Simulation summary

| formula | symmetry | functional | remark | energy of mixing from YFeNi4 and YFePt4 in the P-6m2 structure [meV/atom] |
|---|---|---|---|---|
| FeNiPt3Y | P-6m2, hexagonal | SevenNet-0 (machine-learned potential) | doubtful: the cell and its end members may not have kept one structure | -43.45 |
| FeNi3PtY | P-6m2, hexagonal | SevenNet-0 (machine-learned potential) | doubtful: the cell and its end members may not have kept one structure | -33.38 |